Calculated properties

Task: estimate the PBE0-D3(BJ) on r2SCAN+rVV10 geometries result for one H2 molecule in amorphous Y2Si2O7 (remark: not checked against measurements; a learned potential made the glass; in some cells a lower path may be missing).
Answer: overall permeation barrier along the optimal minimum-energy path (MEP) through the glass, referenced to the isolated gas species (5-cell median) 1.24 eV and energy barrier for diffusion along the easiest path through the glass (highest point minus lowest-energy site, median of 5 supercells) 1.35 eV